Si(110) surface with each topmost Si atom bonded to one F atom, etch step (*Si)(*SiF)2SiF + MeOH(g) → (*Si)(*SiF)2Si(OCH3) + HF(g) (MeOH replacing F), 1.25 nm² cell / transition-state theory on HSE06-D3(BJ)//r²SCAN+rVV10 with a CCSD(T) cluster correction (remark: r2SCAN+rVV10 missed its lab check on barriers) / common logarithm of the rate in s⁻¹ per empty site for crossing the barrier from the gas at 1 Torr and 25 °C -14.1 / common logarithm of the rate in s⁻¹ per empty site for crossing the barrier from the gas at 1 Torr and 250 °C -7.6 / common logarithm of the rate in s⁻¹ per empty site for crossing the barrier from the gas at 1 Torr and 600 °C -3.9 / common logarithm of the rate coefficient in s⁻¹ for crossing the barrier from the adsorbed state at 25 °C -9.4 / common logarithm of the rate coefficient in s⁻¹ for crossing the barrier from the adsorbed state at 250 °C -0.2 / common logarithm of the rate coefficient in s⁻¹ for crossing the barrier from the adsorbed state at 600 °C 4.7
low-cristobalite SiO$_2$(101) carrying 4.9 single silanol (≡Si–OH) sites per nm², etch step (*CH2)(*O)2SiF + HCl(g) → (*CH2)(*O)SiClF + *OH (HCl breaking the Si-O back bond; CH2 in place of one of the site's O neighbours), 1.63 nm² cell / transition-state theory on r²SCAN+rVV10 (remark: this method missed its lab check on barriers) / common logarithm of the rate in s⁻¹ per empty site for crossing the barrier from the gas at 1 Torr and 25 °C -18.6 / common logarithm of the rate in s⁻¹ per empty site for crossing the barrier from the gas at 1 Torr and 250 °C -9.7 / common logarithm of the rate in s⁻¹ per empty site for crossing the barrier from the gas at 1 Torr and 600 °C -4.8 / common logarithm of the rate coefficient in s⁻¹ for crossing the barrier from the adsorbed state at 25 °C -14.1 / common logarithm of the rate coefficient in s⁻¹ for crossing the barrier from the adsorbed state at 250 °C -2.8 / common logarithm of the rate coefficient in s⁻¹ for crossing the barrier from the adsorbed state at 600 °C 3.2
pristine β-Si$_3$N$_4$(0001), etch step CH3Cl(g) → CH3 (on 1 N) + Cl (on 1 Si) (CH3Cl breaking its C-Cl bond), 1.50 nm² cell / transition-state theory on RPBE//r²SCAN+rVV10 (remark: not checked against measurements; the surface is metastable, as it has a lower form) / log10 of the pseudo-first-order rate constant in s⁻¹ per free site, from the gas at 1 Torr and 250 °C -7.2 / log10 of the pseudo-first-order rate constant in s⁻¹ per free site, from the gas at 1 Torr and 600 °C -3.7 / log10 of the unimolecular rate constant in s⁻¹ at 25 °C, adsorbed state to transition state -7.0 / log10 of the unimolecular rate constant in s⁻¹ at 250 °C, adsorbed state to transition state 1.2 / log10 of the unimolecular rate constant in s⁻¹ at 600 °C, adsorbed state to transition state 5.6
hydrogen-passivated silicon (001) 2×1 surface with one buried C atom just under the reaction site, reaction Si2H6(g) + H* → SiH3* + SiH4(g) (exchange with a surface group; the molecule's Si atom gives one of its own H atoms to the leaving group, and takes the surface's) at a surface Si atom, 2.36 nm² cell / transition-state theory on rev-vdW-DF2//r²SCAN+rVV10 (remark: not checked against measurements) / lg(r/s⁻¹) per free surface site, gas → TS, 1 Torr, 400 °C -9.1 / lg(r/s⁻¹) per free surface site, gas → TS, 1 Torr, 600 °C -6.4 / lg(r/s⁻¹) per free surface site, gas → TS, 1 Torr, 800 °C -4.6 / lg(r/s⁻¹) per free surface site, gas → TS, 1 Torr, 1000 °C -3.4 / log10 of the rate coefficient in s⁻¹ for crossing the barrier out of the adsorbed state at 400 °C -0.8 / log10 of the rate coefficient in s⁻¹ for crossing the barrier out of the adsorbed state at 600 °C 2.2
Si0.5Ge0.5(100)-(2×1), with one H on each dimer atom, etch step (*GeH)(*Si)2SiH + HF(g) → (*GeH)(*Si)SiHF + *SiH (HF breaking the Si-Si back bond), at the Si that starts bonded to H at 1.49, Si at 2.35, Si at 2.36 and Ge at 2.46 Å, whose 2.36 Å bond breaks, 1.22 nm² cell / transition-state theory on HSE06-D3(BJ)//r²SCAN+rVV10 (remark: r2SCAN+rVV10 missed its lab check on barriers; one random arrangement of the alloy) / common logarithm of the rate in s⁻¹ per empty site for crossing the barrier from the gas at 1 Torr and 25 °C -21.8 / common logarithm of the rate in s⁻¹ per empty site for crossing the barrier from the gas at 1 Torr and 250 °C -11.0 / common logarithm of the rate in s⁻¹ per empty site for crossing the barrier from the gas at 1 Torr and 600 °C -5.1 / common logarithm of the rate coefficient in s⁻¹ for crossing the barrier from the adsorbed state at 25 °C -15.8 / common logarithm of the rate coefficient in s⁻¹ for crossing the barrier from the adsorbed state at 250 °C -3.9
Ge(110) surface with all other surface sites capped by H, reaction GeH4(g) → GeH3* + H* (dissociative adsorption) at two bonded surface atoms (bare Ge and bare Ge), 1.36 nm² cell / transition-state theory on HSE06-D3(BJ)//r²SCAN+rVV10 with a ωB97M-V cluster correction (remark: r2SCAN+rVV10 missed its lab check on barriers) / lg(r/s⁻¹) per free surface site, gas → TS, 1 Torr, 300 °C -2.6 / lg(r/s⁻¹) per free surface site, gas → TS, 1 Torr, 400 °C -1.7 / lg(r/s⁻¹) per free surface site, gas → TS, 1 Torr, 500 °C -1.1 / log10 of the rate coefficient in s⁻¹ for crossing the barrier out of the adsorbed state at 300 °C 3.7 / log10 of the rate coefficient in s⁻¹ for crossing the barrier out of the adsorbed state at 400 °C 4.9 / log10 of the rate coefficient in s⁻¹ for crossing the barrier out of the adsorbed state at 500 °C 5.8
H-covered In0.5Ga0.5P(001)-2×2, reaction In(CH3)3(g) + H* → In(CH3)2* + CH4(g) (exchange with a surface group; the molecule's C atom bonds to the surface group's H atom, and the rest of the molecule stays on the surface) at a surface P atom, one H on each dimer, 1.28 nm² cell / transition-state theory on ωB97M-V//r²SCAN+rVV10 (remark: not checked against measurements; one random arrangement of the alloy) / lg(r/s⁻¹) per free surface site, gas → TS, 1 Torr, 400 °C -0.6 / lg(r/s⁻¹) per free surface site, gas → TS, 1 Torr, 550 °C -0.4 / lg(r/s⁻¹) per free surface site, gas → TS, 1 Torr, 700 °C -0.3 / log10 of the rate coefficient in s⁻¹ for crossing the barrier out of the adsorbed state at 400 °C 4.4 / log10 of the rate coefficient in s⁻¹ for crossing the barrier out of the adsorbed state at 550 °C 5.9 / log10 of the rate coefficient in s⁻¹ for crossing the barrier out of the adsorbed state at 700 °C 6.9
hydroxylated rutile SnO2(110), with 4.7 terminal OH and 4.7 bridging OH per nm², reaction (O)2Sn(NMe2)2* + H2O → (O)2Sn(NMe2)(OH)* + HNMe2 (co-reactant's ligand exchange; following O-H* + Sn(NMe2)4 → O-Sn(NMe2)3* + HNMe2 and then O-H* + O-Sn(NMe2)3* → (O)2Sn(NMe2)2* + HNMe2; the grafted Sn is bonded to two O of the surface), 1.29 nm² cell / transition-state theory on rev-vdW-DF2//r²SCAN+rVV10 (remark: r2SCAN+rVV10 missed its lab check on barriers; a lower path may exist; sensitive to the slab's thickness; the products lie above the transition state; the starting fragment isn't quite the equation's) / lg(r/s⁻¹) per free surface site, gas → TS, 1 Torr, 100 °C 4.4 / lg(r/s⁻¹) per free surface site, gas → TS, 1 Torr, 200 °C 3.7 / lg(r/s⁻¹) per free surface site, gas → TS, 1 Torr, 300 °C 3.3 / lg(r/s⁻¹) per free surface site, gas → TS, 1 Torr, 400 °C 3.1 / log10 of the rate coefficient in s⁻¹ for crossing the barrier out of the adsorbed state at 100 °C 6.7 / log10 of the rate coefficient in s⁻¹ for crossing the barrier out of the adsorbed state at 200 °C 8.0
H-terminated Si(001)-(2×1) except at the reaction site, reaction Si2H6(g) → SiH3* + SiH3* (dissociative adsorption; SiH3 goes to the Si atom and SiH3 to the Ga atom) at the two atoms of one dimer (bare Si and bare Ga), 2.36 nm² cell / transition-state theory on HSE06-D3(BJ)//r²SCAN+rVV10 with a ωB97M-V cluster correction (remark: r2SCAN+rVV10 missed its lab check on barriers) / lg(r/s⁻¹) per free surface site, gas → TS, 1 Torr, 400 °C 0.9 / lg(r/s⁻¹) per free surface site, gas → TS, 1 Torr, 600 °C 1.2 / lg(r/s⁻¹) per free surface site, gas → TS, 1 Torr, 800 °C 1.5 / lg(r/s⁻¹) per free surface site, gas → TS, 1 Torr, 1000 °C 1.8 / log10 of the rate coefficient in s⁻¹ for crossing the barrier out of the adsorbed state at 400 °C 7.7 / log10 of the rate coefficient in s⁻¹ for crossing the barrier out of the adsorbed state at 600 °C 8.8
fluorinated ($\bar{1}$11) facet of m-ZrO$_2$ carrying 18.0 F per square nanometre, ligand transfer F* + TiCl4 → Cl* + TiFCl3, which hands Cl to a top Zr atom (originally bonded to 5 F and 3 O), 1.33 nm² cell / transition-state theory on HSE06-D3(BJ)//r²SCAN+rVV10 (remark: r2SCAN+rVV10 missed its lab check on barriers; a higher saddle may lie on the way; a lower path may exist; the products lie above the transition state; the starting site has a lower form; the surface is metastable, as it has a lower form) / log10 of the pseudo-first-order rate constant in s⁻¹ per free site, from the gas at 1 Torr and 150 °C 2.5 / log10 of the pseudo-first-order rate constant in s⁻¹ per free site, from the gas at 1 Torr and 250 °C 2.1 / log10 of the pseudo-first-order rate constant in s⁻¹ per free site, from the gas at 1 Torr and 350 °C 1.8 / log10 of the unimolecular rate constant in s⁻¹ at 150 °C, adsorbed state to transition state 3.2 / log10 of the unimolecular rate constant in s⁻¹ at 250 °C, adsorbed state to transition state 5.2 / log10 of the unimolecular rate constant in s⁻¹ at 350 °C, adsorbed state to transition state 6.5